Computed values

Within r²SCAN, Rh_i in monoclinic HfO2 (P21/c) (total magnetization (μB): 1 for q = +4, 0 for q = +3) (remark: an unsure charge correction; one charge would lose its carrier to a band; the host also self-traps holes; such energies were too low in their lab check) is found to have a vertical photoionization energy for hole emission from charge state +4 of 0.49 eV.